First-principles data

Q: What does PBEsol give for Si: silicon with 3 N added and 1 Si removed, in charge state +1, structure b23367?
A: The E − E_start is -1.34 eV.